O2 adsorbed on Al/Ru-terminated RuAl(110) | rev-vdW-DF2 (remark: some starts fell apart, so it may be short-lived) | shortest bond from adsorbate O to surface Ru: 1.94 Å | O-O bond length within the adsorbate: 1.40 Å
reaction Ti(HN(CH3)2)(N(CH3)2)(NH2)(Cp)* → Ti(N(CH3)2)(NH2)(Cp)* + HN(CH3)2* on N/Ti-terminated TiN(100) | harmonic transition-state theory on RPBE//rev-vdW-DF2 | log10 of the forward rate constant in s⁻¹ (200 °C): 10.7 | log10 of the forward rate constant in s⁻¹ (300 °C): 11.1 | log10 of the forward rate constant in s⁻¹ (400 °C): 11.4 | log10 of the backward rate constant in s⁻¹ (300 °C, per site at unit coverages): -1.8
gallium nitride (GaN), Ca at the Ga position neighboring B at the Ga position, charge 0, Cs symmetry, local vibrational mode: the 6th highest of 9, mostly of atoms other than the defect's B, in a phonon gap | r2SCAN (remark: its lab check passed, but had no case like this) | harmonic wavenumber: 502 cm-1 | harmonic wavenumber (¹⁵N in place of ¹⁴N at an N 1.54 Å from the defect's B): 493 cm-1
P21/c HfO2 co-doped with 6.25% Al on the cation sublattice and 3.12% H on the anion sublattice, fully relaxed, single Hf30Al2O62H2 SQS | r2SCAN+rVV10 | density: 9.792 g/cm³ | effective polar phonon frequency: 356 cm-1
bixbyite indium oxide, Os at the In position, charge +3, spin 1, on the In site with 6 O at a mean 2.19 Å, about C2 symmetry, nucleus: In with 6 O at 2.13 to 2.41 Å, 3.43 Å from the atom with the most spin, mean of 2 alike | r2SCAN on HSE06 geometries | quadrupole coupling eQVzz/h of ¹¹⁵In: 193 MHz | net spin on the atom (in its Voronoi cell): 0.008 electrons
ordered Mg0.25Zn0.75Se [P-43m, cubic], Hf at the Zn position, ordered phase of the alloy | DD-RSH-CAM | highest stable charge: 2 e | lowest stable charge: 0.00 e
the reaction AlI* → Al* + I* on Al/Co-terminated CoAl(110) precovered with 5.5 P per nm², 0.91 nm² cell | optB88-vdW//rev-vdW-DF2 (remark: this method puts whole depositions too far uphill; the program warned about an electronic state) | reaction energy (each species adsorbed separately): 0.88 eV
(0001)-oriented wurtzite Al0.67Sc0.33N between shorted (111)-oriented platinum electrodes, 8 cation planes thick, ordered alloy with zigzag chains of the rarer cation, fcc Pt strained to fit the film, abrupt single-domain model, with Hf in place of all the outermost cations at its top interface, polarized toward the top interface, at the interface that the polarization points away from | r2SCAN+rVV10 (remark: not checked against measurements) | distance from the film's outermost cations to the electrode's first plane: 2.56 Å | buckling of the electrode's first plane: 0.41 Å | Bader charge of the nearer half of the electrode: 0.51 e/nm² | mean Bader charge of the film's outermost N: -1.84 e | greatest height of the film's N beyond its outermost cations: 0.48 Å
tetragonal germanium dioxide, W at the Ge position, q = +1, spin 1/2, defects at 1×10²⁶ m⁻³, phonon-electron scattering omitted, mean over crystal directions | PBEsol (partly with r2SCAN force constants) + T-matrix and Boltzmann transport (remark: the same calculation in r2SCAN missed its lab check on dopants that give free carriers; the defect's scattering is probably a little low; leaves out scattering by the defect's spin or reorientation) | reduction of the lattice thermal conductivity at 300 K: 23 % | added thermal resistivity at 300 K: 6.8 m K/kW
hydroxylated monoclinic HfO2(001) surface (7.6 bridging OH/nm²), N atom (in C8H24N4Ta; bonded to 2 C and Ta; one of 2 alike) of the adsorbed product of the step O-H* + Ta(NMe2)5 → O-Ta(NMe2)4* + HNMe2, at a coverage of 0.95/nm² | PBEsol ΔSCF on r2SCAN+rVV10 geometries (remark: not checked against measurements; the product may have lower forms) | core-level N 1s binding-energy shift (relative to N bonded to 2 C and Ta in gaseous Ta(NMe2)5, a mean over 5 such atoms): -0.07 eV
hafnon (hafnium silicate), P at the Si position neighboring La at the Hf position, charge 0, atom: O with 1 P at 1.53 Å, 1 Hf at 2.24 Å and 1 La at 2.51 Å, 1.5 Å from the defect | HSE06 ΔSCF on r2SCAN geometries (remark: such values missed their lab check) | core-level O 1s binding-energy shift (relative to the perfect crystal): 0.88 eV
I-Ge(100) surface (2×1, 1 I on each dimer atom), etch step (*Ge)2(*GeI)GeI + I2(g) → (*Ge)(*GeI)GeI2 + *GeI (I2 breaking the Ge-Ge back bond), simulation box with 1.28 nm² in-plane area | r2SCAN+rVV10 | length of the new Ge-I bond in the product (shorter of two): 2.59 Å | length of the new Ge-I bond in the product (longer of two): 2.59 Å
the gas-phase dissociative ionization e⁻ + La(NH2)(NMe2)2 → La(NH2)(NMe2) + NMe2⁺ (rearranged) + 2 e⁻ | B2GP-PLYP-D3(BJ)//ωB97X-D3(BJ) (remark: not checked against measurements) | thermochemical threshold energy at 0 K: 9.23 eV
disilicon dinitride oxide (Si2N2O) [Cmc21, orthorhombic], Cu at the Si position, overall spin moment 1 μB when the defect charge is -2, 0 μB when it is -3 | r2SCAN (remark: such values missed their lab check) | emission width at 0 K (hole capture at charge -3): 0.51 eV
ZrI4* → ZrI3* + I* on the Al-terminated D0₂₃ ZrAl3(110) surface | r2SCAN+rVV10//rev-vdW-DF2 (remark: this method puts whole depositions too far uphill) | reaction energy (each species adsorbed separately): 0.09 eV
non-crystalline In-Zn oxide of metal composition In:Zn = 1:5, O atom (bonded to 4 Zn; 3.19 Å from the defect) at interstitial H (charge +1; as a hydroxyl; nearest metals Zn at 2.3 Å, Zn at 2.4 Å, Zn at 2.8 Å, Zn at 2.8 Å and Zn at 2.8 Å) | r2SCAN (remark: not checked against measurements; a learned potential made the glass; without the cell's charged background, about 0.2 eV higher per unit of positive charge; with the core hole its sign may differ) | initial-state O 1s binding-energy shift (relative to its element's mean in the defect-free film): -0.13 eV | initial-state O 1s binding-energy shift (relative to the same atom without the defect): 0.02 eV
ditungsten nitride (W2N) [I41/amd, tetragonal], interstitial vanadium diffusion | RPBE on r2SCAN geometries (remark: not checked against measurements; the host's order may not be its lowest) | migration barrier (along [010]): 0.25 eV | migration barrier (in all three dimensions): 0.67 eV | solution energy at the highest saddle (against bulk V): 5.90 eV
gas-phase dissociation Mo(vtms)(CO)5⁻ (in loosely held pieces) → Mo(vtms)(CO)4⁻ + CO, vtms: vinyltrimethylsilane | ωB97M-V//ωB97X-D3(BJ) (remark: not checked against measurements) | dissociation energy at 0 K: 0.51 eV
V_Ga near the interface of SiO2 on the polar faces of Al0.25Ga0.75N, 5.8 Å into the Al0.25Ga0.75N from interface 1, the metal face, (0001), of Al0.25Ga0.75N against SiO2, at a site bonded to 4 N, Fermi level at the VBM of Al0.25Ga0.75N, against α-Ga | HSE06 (remark: one site in one model; the defect moves or rebonds away from this site; an unsure charge correction; a hybrid's energy for a metal is a doubtful reference; not checked against measurements) | formation energy (charge +3): 4.69 eV
zinc orthostannate (Zn2SnO4) [P4122, tetragonal], Sc at the Sn position | HSE06 | distance from the Sc atom to its nearest neighbour, O (charge +1): 2.03 Å | displacement of the Sc atom from the lattice site (charge +1): 0.25 Å | distance from the Sc atom to its nearest neighbour, O (charge -1): 2.03 Å | displacement of the Sc atom from the lattice site (charge -1): 0.06 Å
•N≡Ga3 dangling bond with the N replaced by S, near the interface of Si3N4 on polar-face GaN, 1.0 Å deep in GaN, interface 2, N-face (000-1) GaN/Si3N4 | HSE06 (remark: one site in one model; a metastable level; the carrier is trapped on other atoms nearby; this method missed its lab check) | transition level above valence band of GaN (+1/0): 0.87 eV
non-crystalline In-Ga oxide of metal composition In:Ga = 2:1, O atom (bonded to 3 In; 3.62 Å from the defect) at an O vacancy (charge +2; the missing O was bonded to 2 In and 1 Ga; nearest metals Ga at 2.1 Å, In at 2.3 Å, In at 2.4 Å, In at 3.4 Å and In at 3.6 Å) | LAK on r2SCAN geometries (remark: such values missed their lab check; a learned potential made the glass) | quadrupole coupling C_Q of ¹⁷O: 5.20 MHz
isolated Zn adatom at the B-type step (triangular microfacet) on Al(111) | r2SCAN+rVV10 | energy at the step's foot relative to the terrace: -0.710 eV
the aqueous cleavage of the In-As bond of In(OH)2(H2O)-AsH2 (a cluster model of InAs) by acetic acid, 3 further explicit waters, etchant at 1 mol/L, a path on which the metal first binds the new group | ωB97M-V/C-PCM//B3LYP-D4 (remark: this method missed its lab check; the metal has fewer neighbors than in many solids, so may react far more easily than its film; the metal may hold too few waters; ωB97M-V's barriers on metals are below measured ones) | log10 of the Eyring rate per bond in s⁻¹ (25 °C, 1 mol/L of etchant): -8.4